Compound  Case  Theory  Remark  Result
the gas-phase dissociative electron attachment e⁻ + VH3 → VH2⁻ + H  -  B2GP-PLYP-D3(BJ)//ωB97X-D3(BJ)  not checked against measurements  thermochemical threshold energy at 0 K 1.46 eV
AlHMe2 adsorbed on bare Rh(111)  not dissociated, surface concentration 1.01E14 cm-2  rev-vdW-DF2  the same calculation in r2SCAN+rVV10 missed its lab check; counts from the monomer, though the vapour can be largely dimers; at best metastable, as a reacted form is lower in r2SCAN+rVV10  adsorption energy (negative if bound) -2.16 eV
aqueous cleavage of the Si-N bond of SiH-NH at a corner of the cage Si4(NH)6, whose other corners bear H (a cluster model of silicon nitride) by water  associative route in pure H₂O, 3 explicit waters in addition to the reactants  PBE0-D3(BJ)/SMD//B3LYP-D4  this method missed its lab check; ωB97M-V's Si-N barriers are far below those from measured etch rates  Gibbs energy barrier at 25 °C (largest rise from the reactants or any minimum reached first) 76.1 kJ/mol; log10 of the Eyring rate per bond in s⁻¹ (25 °C, in pure water) -0.5
NH3 adsorbed on bare TiN(111), ending in Ti  coverage 1.08 per nm², intact  rev-vdW-DF2  -  shortest bond from adsorbate N to surface Ti 2.25 Å